First-principles data

According to r²SCAN on HSE06 geometries, thallium at a substitutional site (Tl_{Si}) in diamond cubic Si (charge 0, spin 1/2, about C3v symmetry, nucleus: Si with 3 Si at 2.33 Å and 1 Tl at 2.64 Å, with the most spin) (remark: probably depends on the cell's size; the isotropic part lacks core polarization) has an isotropic ²⁹Si hyperfine coupling a of -38.9 MHz and an axial ²⁹Si hyperfine coupling b (A∥ = a + 2b) of -21.3 MHz.

At the DD-PBE0 on HSE06 geometries level, a vacancy of Si in 3C-SiC (space group F-43m) (3C polytype, charge -1, spin 3/2, about Td symmetry, nucleus: Si with 4 C at 1.88 to 1.89 Å, 4.65 Å from the atom with the most spin, mean of 12 alike) (remark: the isotropic part lacks core polarization) shows an isotropic ²⁹Si hyperfine coupling a of -1.21 MHz and an axial ²⁹Si hyperfine coupling b (A∥ = a + 2b) of -0.31 MHz.

According to r²SCAN on HSE06 geometries, B on Si's site next to C on Si's site in alpha-quartz SiO2 (space group P3221) (charge 0, spin 1/2, about C1 symmetry, nucleus: Si with 4 O at 1.61 to 1.62 Å, 4.08 Å from the atom with the most spin) (remark: the isotropic part lacks core polarization) has an isotropic ²⁹Si hyperfine coupling a of -4.01 MHz and an axial ²⁹Si hyperfine coupling b (A∥ = a + 2b) of -0.77 MHz.

At the PBEsol on HSE06 geometries level, Pt on Si's site in β-Si3N4 (space group P63/m) (charge +1, spin 1/2, about Cs symmetry, nucleus: Si with 4 N at 1.72 to 1.73 Å, 3.15 Å from the atom with the most spin, mean of 2 alike) (remark: the isotropic part lacks core polarization) shows an isotropic ²⁹Si hyperfine coupling a of -15.4 MHz and an axial ²⁹Si hyperfine coupling b (A∥ = a + 2b) of -1.32 MHz.

At the DD-PBE0 on HSE06 geometries level, a silicon vacancy (V_{Si}) in sinoite (Si2N2O) (charge +1, spin 1/2, about C1 symmetry, nucleus: Si with 1 O at 1.62 Å and 3 N at 1.72 to 1.73 Å, 4.3 Å from the atom with the most spin) (remark: the state is in doubt; the isotropic part lacks core polarization) shows an isotropic ²⁹Si hyperfine coupling a of 1.20 MHz and an axial ²⁹Si hyperfine coupling b (A∥ = a + 2b) of -0.14 MHz.

According to HSE06, Si on Hf's site in HfO2 (space group Pca21) (charge +1, spin 1/2, about C1 symmetry, nucleus: Si with 6 O at 1.78 to 1.87 Å, part of the defect, 1.78 Å from the atom with the most spin) (remark: the electron may be partly the host's own; the isotropic part lacks core polarization) has an isotropic ²⁹Si hyperfine coupling a of 32.2 MHz and an axial ²⁹Si hyperfine coupling b (A∥ = a + 2b) of -0.59 MHz.

At the HSE06 level, the complex formed by a fluorine interstitial and a germanium vacancy (F_{i}–V_{Ge}) in zinc-blende SiGe (an ordered alloy, charge -1, spin 1, about Cs symmetry, nucleus: Si with 4 Ge at 2.40 Å, 6.09 Å from the atom with the most spin, mean of 2 alike) (remark: the isotropic part lacks core polarization) shows an isotropic ²⁹Si hyperfine coupling a of -6.95 MHz and an axial ²⁹Si hyperfine coupling b (A∥ = a + 2b) of -0.83 MHz.